Simulation summary

r²SCAN + SOC gives C6H2CdN2O4 (P2_1/c, monoclinic) a valence spin splitting of 0.00 meV, a valence spin splitting coefficient α of 0.00 eV Å, a conduction spin splitting of 0.00 meV and a conduction spin splitting coefficient α of 0.00 eV Å.